{"formula": "TaWS4", "sg": "#10", "xc": "PBE+D3(BJ)", "electronic density of states near the Fermi level (within about 0.4 eV) [states/eV per atom]": 0.435}